Computed values

crystal & space group & case & method & remark & highest zone-center phonon [cm⁻¹] \\
\hline
AlAgS$_{2}$ & #156 & +1.5% isotropic strain within the (0001) plane & GGA-PBEsol & without LO-TO splitting & 431 \\